Calculations on the (001) surface of rock-salt ZrC in Fm-3m (7.0 Å film) with r2SCAN meta-GGA yield a surface energy of 1.74 J/m². As measured, ZrC (Fm-3m) has a mean surface energy of 0.9 J/m².
With MACE-MPA-0 (machine-learned potential), we obtain for hafnium titanium oxide (HfTi3O8) in Immm a volume of 11.2 Å³ per atom.
Calculations on cobalt copper silicide (CoCuSi2) in Pmn2_1 with PET-OMat-S (machine-learned potential) (remark: doubtful: it relaxed to a cell whose proportions differ from the given one's by over 8%) yield a lowest optical phonon at the zone centre (negative if imaginary) of 120.2 cm⁻¹.
With r2SCAN meta-GGA, we obtain for a neutral missing Hf atom in HfGeO4 (hafnium germanate) in Cmmm (24-atom supercell, elemental reference states) (remark: doubtful: it includes the strain energy of another functional's geometry) a formation energy of 16.89 eV.
Calculations on the (100) surface of HfTiO4 in Pmn21 (7.8 Å film) with HSE06 hybrid DFT yield a theoretical band gap of 5.54 eV. In the lab, HfTiO4 (orthorhombic, Pbcn) shows an optical gap of 3.42 eV (film, as deposited, indirect allowed transition, XPS Hf:Ti 0.48:0.52, optical absorption).
With optB88-vdW, we obtain for the (110) surface of Ru-Pt-Ni compound Ru2PtNi in Pmmm (8.7 Å thick film) a density of states within about 0.2 eV of the Fermi level of 1.685 states/eV per atom.
With DFT (PBEsol), we obtain for the (010) surface of cadmium zinc selenide (CdZnSe2) in Pmc2_1 (21.6 Å thick film) an electron affinity of 4.48 eV.
With optB88-vdW, we obtain for WMoReS6 in Cm a density of states within about 0.2 eV of the Fermi level of 0.439 states/eV per atom.
With PET-OMat-S (machine-learned potential), we obtain for SnPt2Se6 in R-3 (remark: doubtful: it includes the strain energy of another functional's geometry) a formation energy of -0.37 eV per atom.
With DFT (PBEsol), we obtain for the (100) surface of rhodium nickel arsenide (RhNiAs) in P4/nmm (12.4 Å thick film) a mean distance to the nearest neighbour of 2.345 Å, a distance between the film's outermost nuclei of 10.75 Å and a shortest distance between two atoms of 2.312 Å.
Calculations on the (100) surface of CSi2 in Imm2 (6.4 Å thick film) with RPBE yield an ionization potential of 5.01 eV.
With DFT-LDA, we obtain for the (10-10) surface of Zr2CN in R-3m (3.8 Å thick film) a theoretical band gap of 0.00 eV.
With PET-OMAD-S+D3(BJ) (machine-learned potential), we obtain for Al3InAsSb3 in R3m a volume of 27.8 Å³ per atom.
Calculations on W substituting for Hf (3-fold site) in η-Hf3N2 in R-3m (1 in 21) with DFT (PBE) yield a density of states within about 0.4 eV of the Fermi level of 0.339 states/eV per atom.
With PET-MAD-S 1.6 (machine-learned potential), we obtain for P replacing C (site 1 of 6) in MoSi2C3 in P3m1 (1 of 24 replaced) a substitution energy of -0.39 eV.
With r²SCAN+D3(BJ), we obtain for AgP2VSe6 in C2 (remark: doubtful: the run may have ended in a false, metastable or unconverged electronic or spin state) a density of states within about 0.2 eV of the Fermi level of 0.437 states/eV per atom, a spin polarisation near the Fermi level of 98.37 % and a largest spin moment on one atom of 2.104 μB.